Calculated properties

compound & system & functional & remark & result \\
\hline
α-cristobalite SiO₂(101) slab with single (Q3) silanols at a coverage of 4.9 nm⁻² & C atom (in C7H12HfNO2; bonded to 3 H and N; one of 2 alike) of the adsorbed product of the step O-Hf(C5H5)(NMe2)2* + H2O2 → O-Hf(C5H5)(NMe2)(OOH)* + HNMe2 (earlier: HfCp(NMe2)3 binds at O-H and loses NMe2 as HNMe2), adsorption density 0.61 nm⁻² & PBEsol ΔSCF on r²SCAN+rVV10 geometries & not checked against measurements; the product may have lower forms & C 1s binding energy shift vs. C bound to 3 H and N in HfCp(NMe2)3 vapor -0.01 eV \\
bare Ru(0001) slab & C atom (bonded to 3 H and C; one of 3 alike) of intact adsorbed GaEt3, adsorption density 0.99 nm⁻² & RPBE ΔSCF on r²SCAN+rVV10 geometries & not checked against measurements; at best metastable, as a reacted form is lower & C 1s binding energy plus adsorbate-free surface work function, minus the 1s binding energy of C bonded to 3 H and C in gaseous triethylgallium -0.96 eV \\